First-principles data

FeMoTi6 in No. 200 by PBEsol → average DOS within approximately ±0.4 eV of the Fermi level 1.639 states/eV per atom
CaGeHg in No. 194 by PBEsol (remark: doubtful) → average DOS within approximately ±0.4 eV of the Fermi level 0.236 states/eV per atom
LiCoIrSi in F-43m, 1 + 1 superlattice by r2SCAN → average DOS within approximately ±0.4 eV of the Fermi level 0.403 states/eV per atom, arithmetic mean of the Voigt and Reuss shear moduli 125.2 GPa, Young's modulus (Voigt–Reuss–Hill average) 315.6 GPa, Poisson's ratio νH in the Hill approximation 0.260, polycrystalline longitudinal sound velocity 5.994 km s⁻¹, polycrystalline shear wave velocity 3.413 km s⁻¹
HfSi2TaW2 in No. 42 by MVS → average DOS within approximately ±0.4 eV of the Fermi level 0.581 states/eV per atom
P2Ru3 in No. 164 by LDA → average DOS within approximately ±0.4 eV of the Fermi level 0.581 states/eV per atom
Ag2LiSb2Yb in No. 164 by MS0 → average DOS within approximately ±0.4 eV of the Fermi level 0.137 states/eV per atom
hexagonal B2Nb by PBEsol → average DOS within approximately ±0.4 eV of the Fermi level 0.335 states/eV per atom
Ag4Au2InSn in No. 156, m/n superlattice, m = 2, n = 2 by TPSS → average DOS within approximately ±0.4 eV of the Fermi level 0.314 states/eV per atom
SnW3 in No. 223 by AM05 → average DOS within approximately ±0.4 eV of the Fermi level 0.500 states/eV per atom
BMo in No. 141 by HSE06 → average DOS within approximately ±0.4 eV of the Fermi level 0.279 states/eV per atom
Cd2TeSSe4 in C2/m, 2 + 2 superlattice by revTPSS (remark: doubtful: the k-mesh, or the interpolation on it, may be too coarse) → average DOS within approximately ±0.4 eV of the Fermi level 0.143 states/eV per atom
CoN in No. 216 by optB86b-vdW → average DOS within approximately ±0.4 eV of the Fermi level 0.722 states/eV per atom
NaTmSe2 in R-3m by PBEsol → average DOS within approximately ±0.4 eV of the Fermi level 1.809 states/eV per atom, spin polarisation near the Fermi level -84.27 %, largest on-site spin moment 1.583 Bohr magnetons
AuInPt2 in No. 139 by LDA → average DOS within approximately ±0.4 eV of the Fermi level 0.303 states/eV per atom
CoIrSi3V in No. 160, m/n superlattice, m = 1, n = 1 by mBEEF → average DOS within approximately ±0.4 eV of the Fermi level 0.581 states/eV per atom
CInV2 in No. 194 by r2SCAN → average DOS within approximately ±0.4 eV of the Fermi level 0.665 states/eV per atom